CaPd₂Sb (R3̄m, no. 166) by HSE06 hybrid DFT => volume 21.8 Å³/atom